Within PBEsol, a neutral P vacancy in hexagonal GaP (36-atom cell) (remark: doubtful) is found to have a total spin moment per cell of 0.330 μ_B and a largest local spin magnetic moment μ_spin of 0.025 μ_B.

Within rev-vdW-DF2, a (100)-oriented LaRhSi₃ surface (I4mm) (6.4 Å film) is found to have a work function of 4.13 eV.

Within PBEsol, cubic K₂CrF₆ is found to have a ΔEf of -2.74 eV/atom.

Neutral Cd on the In site in cubic spinel CdIn₂O₄ (28-atom cell) was studied in PBE+D3, where its calculated highest occupied to lowest unoccupied eigenvalue gap equals 0.000 eV.

A 2D sheet of HfZrS₃Te (Cm) (1 layer) was studied in rVV10, where its cleavage energy equals 0.35 J/m^2.

a (110)-oriented rock-salt NiH surface (5.3 Å film) was studied in revPBE, where its work function equals 4.06 eV.

Ge replacing Ga in zinc-blende GaSb (F4̄3m) (1 in 16) was studied in r2SCAN+rVV10, where its calculated highest occupied to lowest unoccupied eigenvalue gap equals 0.000 eV.

Within r2SCAN+D3(BJ), a sheet of In6TeSe2S3 (Cm) (1 layer) (remark: doubtful) is found to have a valence band maximum below the vacuum level of 6.42 eV.

a (001)-oriented AlTaO₄ surface (P2/c) (9.8 Å film) was studied in LDA (remark: doubtful: it includes the strain energy of another functional's geometry), where its surface energy per unit area equals 1.87 J/m^2.

Within r2SCAN, a (010)-oriented Ga₂InP₂As surface (Imm2) (12.0 Å film) is found to have a surface energy per unit area of 0.86 J/m^2.

Pb substituting for Cu in CaCuP (P63/mmc) (1 in 8) was studied in r2SCAN, where its energy of substitution equals 2.83 eV.

Within PW91, a neutral Hf vacancy (site 2 of 2) in Hf₂GeSiO₈ (I4̄) (24-atom cell) is found to have a total spin moment per cell of 4 μ_B and a largest local spin magnetic moment μ_spin of 0.742 μ_B.

A 2D sheet of 1T-HfSe₂ (P3̄m1) (1 layer) was studied in PET-OMAD-S+D3(BJ) (machine-learned potential), where its cleavage energy equals 0.71 J/m^2.

Ni2GaAs (Pmc21) was studied in PBE (remark: without LO-TO splitting), where its highest-frequency Γ mode without LO–TO splitting equals 267 cm^-1.

Within LDA, Hg replacing Li in LiF (I4/mmm) (under +0.5% of biaxial strain in the (001) plane, 1 in 16) is found to have a total spin moment per cell of 0.987 μ_B and a largest local spin magnetic moment μ_spin of 0.421 μ_B.

A sheet of NbHfSe2Te2 (P2/m) (1 layer) was studied in LDA, where its work function equals 4.92 eV.

a (112̄0)-oriented Pb₅S₄Se surface (R3̄m) (6.3 Å film) was studied in PBE (remark: doubtful: it includes the strain energy of another functional's geometry), where its surface energy per unit area equals 0.54 J/m^2.

Within PBE, a neutral Al vacancy in α-NaAlO₂ (R3̄m) (under +1.2% of biaxial strain in the (0001) plane (on the ordered crystal's own axes), 28-atom cell, from the pure elements) is found to have a formation enthalpy of 11.23 eV.

SnSiO₄ (Fmmm) was studied in SevenNet-0 (machine-learned potential), where its cell volume per atom equals 23.3 Å^3/atom.

A neutral Co vacancy in CoNiSi₄ (R3̄m) (24-atom cell) was studied in vdW-DF-cx, where its density of states N(E) averaged over approximately EF ± 0.4 eV equals 0.248 states/eV per atom.

The (001) surface of AuIn2Sb2 (P2/c) (11.4 Å film) was studied in r2SCAN (remark: doubtful: it includes the strain energy of another functional's geometry), where its surface energy per unit area equals 0.27 J/m^2.

Neutral Zr on the Ba site (site 1 of 2) in Ba₃ZrSn₂O₉ (P4/mmm) (30-atom cell) was studied in PBEsol, where its average outward relaxation of the first-neighbor shell around the defect equals -0.142 Å and its maximum atomic displacement in the host lattice equals 1.154 Å.

A 2D sheet of Bi₂Sb₂SeTe₅ (Pm) (1 layer) was studied in PBE+D3(BJ) (remark: doubtful), where its hole effective mass mh* harmonically averaged over directions equals 0.587 m_0.

Fe₃Ni₂Au₃ (P2/m) was studied in PBEsol, where its density of states N(E) averaged over approximately EF ± 0.4 eV equals 0.876 states/eV per atom, its spin polarization near EF equals -57.82 % and its largest local spin magnetic moment μ_spin equals 2.810 μ_B.